Simulation summary

formula; space group; system; experiment; method; remark; result
trigonal ordered Sn0.125Ge0.75Si0.125; P3m1; at 1 GPa; -; N12; -; average volume per atom 23.4 Å3/atom
orthorhombic InGa2Al2N5; Imm2; -; -; PET-OMAD-S (machine-learned potential); -; average volume per atom 11.7 Å3/atom
hexagonal TaZrN2; P-62m; -; -; DFT (LDA); -; average volume per atom 11.1 Å3/atom
orthorhombic WPd2; Immm; +1% biaxial strain in the (001) plane; -; hybrid DFT (HSE06); without LO-TO splitting; highest Γ-point phonon frequency 229 cm^-1
trigonal K2GeSnBi2; P3m1; -; -; hybrid DFT (HSE06); without LO-TO splitting; highest Γ-point phonon frequency 188 cm^-1
orthorhombic Rb2BeO2; Ibam; -; -; BEEF-vdW; -; minimum optical phonon frequency ω_min at the Γ point (imaginary modes negative) 41.75 cm^-1
orthorhombic Y2ScNiCu2Al3; Amm2; -; -; DFT (LDA); -; average volume per atom 17.1 Å3/atom
hexagonal LaSH; P-6m2; -; -; DFT (r2SCAN); -; "lattice parameter a 4.012 angstrom; lattice constant c 3.960 angstrom; calculated density 5.173 g/cc; mean nearest-neighbor separation 2.560 angstrom"
SrCuP; P-6m2; -; -; DFT-PBEsol; -; "C13 33.69 GPa; C33 117.0 GPa; C44 39.81 GPa; Poisson's ratio (Hill) 0.229; polycrystalline longitudinal elastic wave velocity vl 5.267 km s⁻¹; transverse elastic wave velocity in the polycrystal 3.121 km s⁻¹"
monoclinic AlGa3Se4Te2; Cm; -; -; DFT-PBEsol; -; minimum optical phonon frequency ω_min at the Γ point (imaginary modes negative) 37.99 cm^-1
orthorhombic TaZr2Ge6; C222; -; -; DFT-PBEsol; -; average volume per atom 16.9 Å3/atom
rhombohedral Cd2Sn2ZnSe5; R3m; -; -; Hartree-Fock; doubtful: it relaxed to a cell whose proportions differ from the given one's by over 8%; average volume per atom 35.6 Å3/atom
anti-ThCr2Si2-type Gd2BiO2; -; +2% biaxial strain in the (001) plane; -; CHGNet 0.3.0 (machine-learned potential); -; average volume per atom 21.3 Å3/atom
zinc-blende cadmium sulphide; F-43m; +1% biaxial strain in the (110) plane, other dimensions held; -; r2SCAN-L; -; "strain energy 1.608 meV per atom; mean in-plane normal stress in the tension-positive convention 1.276 GPa"
Ag4TeSe5; I4/m; -; -; TM; -; D(E) averaged from about 0.2 eV below to about 0.2 eV above EF 0.465 states/eV per atom
Pt2CuAl2; P3m1; -; -; DFT-PBEsol; -; formation energy -0.66 eV/atom
AlGa3TiO8; Cm; at 10 GPa; -; DFT (r2SCAN); -; "lattice parameter a 11.63 angstrom; unit-cell edge length b 2.965 angstrom; lattice constant c 9.375 angstrom; calculated density 5.147 g/cc; mean nearest-neighbor separation 1.837 angstrom; shortest center-to-vertex distance in the Ti coordination polyhedron 1.873 angstrom"
tetragonal ordered Ba0.8Sr0.2O; I4/m; +1.12% shear strain between [110] and [001]; -; DFT (r2SCAN); -; static dielectric constant ε0 51.3
Sn2BiSbS5; R3m; -; -; DFT (LDA); -; average volume per atom 24.2 Å3/atom
rhombohedral Cd3GeI8; R-3m; -; -; DFT (LDA); -; "harmonic average of the effective mass of holes over crystal directions 1.042 m_0; shear modulus (VRH average) 9.54 GPa; E_Hill 24.53 GPa; C11 45.14 GPa; C12 16.32 GPa; C13 9.45 GPa"
hexagonal Rh3Al; P63/mmc; -; Rh3Al (phase not stated): density = 10.089 g/cm³ (X-ray); DFT (r2SCAN); -; "calculated density 10.19 g/cc; mean nearest-neighbor separation 2.665 angstrom; lattice parameter a 5.399 angstrom; lattice constant c 4.332 angstrom; average Al-site bond length (12 nearest neighbors) 2.682 angstrom"
TiNbCoSi2; I-4m2; at 2.5 GPa; -; TM; -; magnetic moment per atom 0.40 Bohr magnetons per atom
Sb2Ga2PAs3; Pmm2; -; -; hybrid DFT (HSE06); -; average volume per atom 27.1 Å3/atom
monoclinic Sn5PbAs6; Cm; -; -; optB86b-vdW; doubtful: it includes the strain energy of another functional's geometry; formation energy 0.00 eV/atom
rhombohedral ZnHfO3; R3c; -; -; DFT (r2SCAN); without LO-TO splitting; highest Γ-point phonon frequency 758 cm^-1
trigonal Mg2Pd3Sn; P-3m1; -; -; PET-OMat-S (machine-learned potential); without LO-TO splitting; highest Γ-point phonon frequency 250 cm^-1
cubic KCaCoH6; F-43m; -; -; PET-OMat-S+D3(BJ) (machine-learned potential); without LO-TO splitting; highest Γ-point phonon frequency 1804 cm^-1
tetragonal RbMgSb; P4/nmm; -; -; PET-MAD-S 1.6 (machine-learned potential); -; "shear modulus (VRH average) 14.90 GPa; E_Hill 36.57 GPa; C11 51.53 GPa; C12 6.24 GPa; C13 13.08 GPa; C33 34.63 GPa"
orthorhombic calcium orthostannate; Pbam; -; band gap = 5.05 eV; HISS; -; calculated Eg 5.51 eV
tetragonal ZrTaSi; P4/nmm; -; -; hybrid DFT (HSE06); -; formation energy -0.81 eV/atom
V8Au; I4/mmm; -; -; DFT (r2SCAN); -; D(E) averaged from about 0.2 eV below to about 0.2 eV above EF 0.959 states/eV per atom
1T-HfSe2; P-3m1; -0.5% uniaxial strain along [11-20]; -; r2SCAN+D3(BJ); -; "minimum optical phonon frequency ω_min at the Γ point (imaginary modes negative) 106.2 cm^-1; average κL at 300 K 8.583 W/mK; κ_lat ⊥ c at 300 K 11.80 W/mK; c-axis lattice thermal conductivity at 300 K 2.144 W/mK; average lattice thermal conductivity of the isotopically pure crystal at 300 K 8.673 W/mK"